Computed values

Within transition-state theory on HSE06-D3(BJ)//r2SCAN+rVV10, the reaction SiMe3(NMe2) → SiMe3* + NMe2* (SiMe3(NMe2) = (dimethylamino)trimethylsilane) on clean amorphous Al2O3 (1.11 nm² surface unit cell, gas-phase pressure of 10 Pa) (remark: r2SCAN+rVV10 missed its lab check on sticking probabilities; one patch of a glass that a learned potential made) is found to have an Arrhenius activation energy at 250 °C, relative to the adsorbed state of 0.33 eV, a log10 k_fwd (k_fwd in s⁻¹, adsorbed reactant) at 250 °C of 9.0, a log10 of the backward rate constant (s⁻¹) at 250 °C of 4.4 and a log10 of forward reaction events per site per second at 250 °C, disregarding the reverse reaction of 4.3. wurtzite GaN doped with 16.7% Y on the cation sites ((0001) film, biaxial strain ε = +2%, one Ga40Y8N48 quasirandom cell, no domain walls) was studied in DFT (LDA) (remark: the same calculation in r2SCAN+rVV10 missed its lab check), where its clamped-film piezoelectric coefficient d33,f along the film normal equals 7.20 pm/V.